Calculated properties

formula & symmetry & case & method & result \\
\hline
Mg3FeSi2O8 & Pmc21 & - & PBE+U & largest spin moment on one atom 3.760 μB \\
EuPbS$_2$ & R$\bar{3}$m, No. 166 & under biaxial strain of -4.5% in the (0001) plane & DFT (PBE) & largest spin moment on one atom 6.576 μB; energy relative to the unstrained cell 28.93 meV/atom; mean in-plane stress, positive in tension -3.940 GPa \\
Li$_2$CoMn$_3$O$_8$ & C2/m, No. 12 & - & r2SCAN meta-GGA & largest spin moment on one atom 3.740 μB \\
Cr2OSCl2 & Pmm2 & on the lattice of Cr2OSBr2 & rev-vdW-DF2 & largest spin moment on one atom 2.978 μB \\
LiLa2FeO6 & R-3 & - & WC+U & largest spin moment on one atom 2.688 μB \\
MnBi2Se2Te2 & R3m & -2% biaxial strain in the (0001) plane & DFT-LDA & largest spin moment on one atom 4.598 μB \\
NiSn2O5 & Cmcm & - & r2SCAN meta-GGA & largest spin moment on one atom 1.690 μB \\
NaNiSi$_2$O$_6$ & C222, No. 21 & - & r2SCAN meta-GGA & largest spin moment on one atom 2.020 μB \\